Simulation summary

Within HSE, the Ca_Ga–H_i complex in hexagonal gallium nitride (charge +1, spin 1/2, about C1 symmetry, nucleus: Ga with 4 N at 1.93 to 1.95 Å, 4.69 Å from the atom with the most spin) (remark: the isotropic part lacks core polarization) is found to have a principal ⁶⁹Ga hyperfine value (smallest in size) of -6.25 MHz, a principal ⁶⁹Ga hyperfine value (middle in size) of -15.7 MHz and a principal ⁶⁹Ga hyperfine value (largest in size) of -15.9 MHz. Ga on As's site next to Ga on As's site in zinc-blende GaAs (space group F-43m) (charge +1, spin 1/2, about Cs symmetry, nucleus: Ga with 4 As at 2.44 to 2.45 Å, 5.72 Å from the atom with the most spin, mean of 2 alike) was studied in HSE (remark: the ground state is unsure; the isotropic part lacks core polarization), where its principal ⁶⁹Ga hyperfine value (smallest in size) equals 17.4 MHz, its principal ⁶⁹Ga hyperfine value (middle in size) equals 18.2 MHz and its principal ⁶⁹Ga hyperfine value (largest in size) equals 39.5 MHz.